Computed values

We ran HSE06 on Fe on W's site beside an adatom of H in free-standing monolayer 2H-WS2 (remark: a hybrid suits the metal reservoir poorly; a lower bound, as the guest's own compounds aren't counted; not checked against measurements) and found that its formation energy of the neutral defect in the W-rich limit, with Fe and H chemical potentials taken from bcc Fe and gaseous H2 is 3.71 eV and its formation energy of the neutral defect in the S-rich limit, with Fe and H chemical potentials taken from bcc Fe and gaseous H2 is 0.97 eV.

We ran r2SCAN+rVV10 on a 2% biaxially stretched free-standing 2H-MoS2 monolayer containing one molybdenum monovacancy (remark: not checked against measurements) and found that its neutral defect formation energy referenced to bcc Mo is 7.11 eV, its ΔEf, neutral charge state, Mo-rich conditions is 7.11 eV and its ΔEf, neutral charge state, S-rich conditions is 4.38 eV.

When N on Se's site in free-standing monolayer WSe2 (2H) under 2% biaxial compression is calculated with HSE06 (remark: not checked against measurements), the ΔHf(q = 0) vs N2 gas and solid Se is 1.39 eV.

We ran HSE06 on P substituting for Se in free-standing monolayer 1T-PtSe2 (remark: a hybrid suits the metal reservoir poorly; not checked against measurements) and found that its formation energy when neutral (from black P and solid Se) is 0.97 eV.

We ran HSE06 on Sb substituting for Te in free-standing monolayer 2H-MoTe2 (remark: a lower bound, as the guest's own compounds aren't counted; not checked against measurements) and found that its ΔHf(q = 0), Mo-rich, Sb referenced to its elemental solid is 0.87 eV and its ΔHf(q = 0), Te-rich, Sb referenced to its elemental solid is 1.37 eV.

When As substituting for Se in free-standing monolayer 2H-MoSe2 is calculated with rev-vdW-DF2 (remark: a lower bound, as the guest's own compounds aren't counted; not checked against measurements), the ΔHf(q = 0), Mo-rich, As referenced to its elemental solid is 0.71 eV and the ΔHf(q = 0), Se-rich, As referenced to its elemental solid is 1.64 eV.

We ran r2SCAN+rVV10 on lithium adatom on a single layer of InSe in vacuum, with no substrate (remark: depends on the cell's size; not checked against measurements) and found that its neutral defect formation energy referenced to bcc Li is -0.20 eV.